Computed values

When a (0001) film of Cu (about 14 Å thick, with Ag for the outermost Cu) is calculated with optB88-vdW (remark: doubtful), the work function is 4.90 eV.
We ran DFT-r2SCAN on Cu₅Ni(010) in C2/m, no. 12 (film 11.3 angstroms in thickness) and found that its work function is 4.51 eV.